## CaFeO₂Cl (C2/m), V_{Fe}[0] defect, 30-atom cell
DFT (r2SCAN) results
remark: not the ground state
mean radial displacement of the defect's first coordination shell (positive outward): 0.189 Å
largest displacement of a host atom: 0.305 Å

## Hf3TaSe8 (P-3m1), neutral Ta-on-Hf antisite (site 1 of 2), 36-atom cell
r2SCAN+D3(BJ) results
mean radial displacement of the defect's first coordination shell (positive outward): -0.042 Å
largest displacement of a host atom: 0.047 Å